B3LYP-D4/C-PCM with 12 explicit outer waters run on Ce(OH)(H2O)7²⁺ (aq), dodecahedral, doublet finished: mean bond length from Ce to hydroxide = 2.375 Å, mean bond length from Ce to water = 2.621 Å, number of hydrogen bonds donated to the outer waters = 13, number of hydrogen bonds accepted from the outer waters = 6